Computed values

With transition-state theory on optB88-vdW//r²SCAN+rVV10, we obtain for the reaction [CH3O3S]* + Ru(tmm)(CO)3 → [CH3O3S]Ru(tmm)(CO)2* + CO (Ru(tmm)(CO)3 = tricarbonyl(trimethylenemethane)ruthenium) at a full inhibitor layer of methanesulfonic acid (bound by MeSO3H + NH2* → CH3SO3* + NH3; 3.4 per nm²) on amorphous Si3N4 with 4.3 NH2 and 4.3 NH per nm² (1.16 nm² cell, gas at 10 Pa) (remark: not checked against measurements; its edge-sharing tetrahedra may be unusually reactive; one patch of a glass that a learned potential made; the slab has a lower form; with estimated vibrations) an Arrhenius activation energy for product desorption into the gas phase at 250 °C of 0.15 eV and a log10[k_des(product) (s⁻¹)] at 250 °C of 12.1.